Calculated properties

| Compound | Space group | System | Method | Result | experiment |
|---|---|---|---|---|---|
| Ti3Pt | Pm-3n | - | GGA-PBEsol | computed band gap 0.00 eV | band gap = 0 eV (A15, a metal, no gap) |
| In₄Pt₄Co₄Zr₃Hf | P4̄3m | spins parallel | HISS | magnetic moment 0.50 μB/atom | - |